First-principles data

Crystal  Case  Functional  Electron affinity [eV]
WTe2 (tungsten(IV) telluride)  nanosheet  PBE0@PBE  3.07
Sn2CO2  nanosheet, biaxial in-plane strain ε = +3%  PBE  6.08